Calculated properties

LaTlI (space group P-3m1, trigonal) was studied in r2SCAN+D3(BJ), where its hole mass (harmonic mean over directions) equals 0.470 m_e.
Within r2SCAN+rVV10, the (100) surface of MgTiO3 (space group P-1) (10.0 Å film) is found to have a surface energy of 0.99 J/m2.
Within hybrid DFT (HSE06), Pd6CdGa (space group P-6m2, hexagonal) is found to have an energy of formation of -0.48 eV/atom.
Within DFT (PBEsol), copper-site aluminum (AlCu) in chalcopyrite CuGaS2 (1 out of 10) is found to have a substitution energy of 1.81 eV.
Gold-site silver (AgAu) (12-fold site) in Sr2Pd5Au5 (space group Pmmm, orthorhombic) (1 out of 10) was studied in r2SCAN+SOC (remark: doubtful: it includes the strain energy of another functional's geometry), where its substitution energy equals 0.34 eV.
Within WC, Sc8Te7Se5 (space group P1, triclinic) (remark: doubtful: it includes the strain energy of another functional's geometry) is found to have an energy of formation of -1.47 eV/atom.
Within DFT (r2SCAN), magnesium-site zinc (ZnMg) (site 2 of 3) in Ba2Mg4InGa3 (space group P-4m2, tetragonal) (1 out of 16) is found to have a density of states within about 0.4 eV of the Fermi level of 0.566 states/eV per atom.
Iron-site aluminum (AlFe) in Cs4FeO3 (space group P-1, triclinic) (1 out of 4) was studied in hybrid DFT (HSE06), where its substitution energy equals -1.69 eV.
A (100) film of NiHfAs2 (about 10 Å thick (on the ordered crystal's own axes), with P for the outermost As) was studied in DFT (r2SCAN), where its density of states within about 0.2 eV of the Fermi level equals 0.694 states/eV per atom.
Within hybrid DFT (HSE06), Y2O2Cl5 (space group Cmmm, orthorhombic) (remark: doubtful: it includes the strain energy of another functional's geometry) is found to have an energy of formation of -1.45 eV/atom.
Within DFT (r2SCAN), MgZrN2 (space group I41/amd, tetragonal) is found to have an energy of formation of -1.61 eV/atom.
Within hybrid DFT (HSE06), the (001) face of LaPd4Ge2 (space group P42/mnm, tetragonal) (5.9 Å thin film) is found to have a calculated band gap of 0.00 eV.
Within DFT (r2SCAN), LaVO4 (space group P21/c) (remark: doubtful: it includes the strain energy of another functional's geometry) is found to have an energy of formation of -3.32 eV/atom.
Within r2SCAN+SOC, the (10-10) face of CaZnGe (space group P-62m, hexagonal) (17.9 Å thin film) is found to have a surface energy of 1.10 J/m2.
Within PET-OMat-S (machine-learned potential), As substituting for Si in TiPdSi (space group Pnma) (1 in 16) is found to have a substitution energy of 0.19 eV.
Within rVV10, tellurium-site bismuth (BiTe) (site 3 of 3) in TiPt2Se3Te3 (space group P3m1, trigonal) (1 out of 12) is found to have a density of states within about 0.4 eV of the Fermi level of 0.537 states/eV per atom, a spin polarisation near the Fermi level of 23.45 %, a net spin moment of the cell of 1.407 μB and a largest spin moment on one atom of 0.359 μB.